Computed values

Hf3S4Se2, sheet; BLYP; electron affinity: 4.8 eV
ScAlN2, (11-20) film, about 9 Å thick ({110} on the underlying cubic axes), with B for the outermost Al; DFT (r2SCAN); electron affinity: 2.7 eV
cuprite Cu2O (111), 5.0 Å slab; vdW-DF-C09; electron affinity: 4.5 eV [lab value: Cu2O (cuprite, Pn-3m): electron affinity 3.1 eV (300 K, approximate value)]
monoclinic NaOH (010), 5.1 Å slab; HSE06@PBE; electron affinity: 1.6 eV